Cr1 In1 Te4 (space group P2/m, #10), in the unit cell of CrAuTe4 by HSE06 hybrid DFT => DOS within ~0.4 eV of E_F 0.438 states/eV per atom, largest local spin magnetic moment μ_spin 3.263 μB
Mo1 S2 Te2 W1 (space group R3m, #160) by rev-vdW-DF2 => formation energy from the elements -0.50 eV/atom
Ag1 Na1 Se1 (space group Cmme, #67) by DD-r2SCANH => theoretical E_gap 3.46 eV
V4Fe5Al (space group P4/mmm) by DFT (PBEsol) => magnetic moment per atom 0.22 Bohr magnetons per atom
C10H14O4Pt (space group P-1, #2), at 2 gigapascals by r2SCAN+D3(BJ) (remark: without LO-TO splitting) => maximum zone-center phonon frequency (no LO-TO splitting) 3220 1/cm
Al4 Cu1 Ru1 (space group P4/mmm, #123), (001)-plane biaxial strain: +2.25%, cell clamped out of plane by DFT-LDA => DOS within ~0.2 eV of E_F 0.455 states/eV per atom, E_strain 11.89 meV/atom, ⟨σ_∥⟩ (tension positive) 5.266 GPa
Al7 As1 Sb6 (space group I-4m2, #119) by DSH => theoretical E_gap 1.65 eV
Co2 La2 Sn1 (space group R-3m, #166) by r2SCAN meta-GGA => formation energy from the elements -0.07 eV/atom